gas-phase dissociative ionization e⁻ + ZnMe(OH) → Zn(OH)⁺ + CH3 + 2 e⁻ / PBE0-D3(BJ)//ωB97X-D3(BJ) (remark: not checked against measurements) / thermochemical threshold energy at 0 K 11.86 eV
electron-induced heterolytic cleavage of gas-phase SrH into the Sr cation and the H anion / B2GP-PLYP-D3(BJ)//ωB97X-D3(BJ) (remark: not checked against measurements) / thermochemical threshold energy at 0 K 6.73 eV